First-principles data

Crystal & Case & Functional & Remark & Result \\
\hline
tetragonal (P42/nmc) ZrO2 with Zn on 3.12% of the cation sites and compensating vacancies on 1.56% of the O sites & clamped to the polar phase's (001) plane at 0% biaxial strain, in its own lowest orientation, one quasi-random Zr31ZnO63 cell & r2SCAN & not checked against measurements & one third of the trace of the optical dielectric tensor 5.00 \\
InGaZnO$_4$ in a low-density amorphous state at 4.75 g/cm³ & O atom (neighbours Zn at 1.96 Å (which has 3 O), Zn at 2.03 Å (4 O), In at 2.18 Å (6 O), In at 2.37 Å (4 O); 3.49 Å from the defect) at an O vacancy (charge +1; the missing O was bonded to 3 In; nearest metals In at 2.0 Å, In at 2.3 Å, In at 2.4 Å, Ga at 3.3 Å and Ga at 3.7 Å) & r2SCAN & not checked against measurements; a learned potential made the glass; this form is never the stable one in HSE06 & one-third of the trace of the ¹⁷O hyperfine tensor -62.4 MHz; smallest-magnitude principal component of the oxygen-17 hyperfine interaction -48.7 MHz; intermediate-magnitude ¹⁷O A-tensor principal component -49.0 MHz; largest-magnitude principal value of the ¹⁷O hyperfine tensor -89.4 MHz \\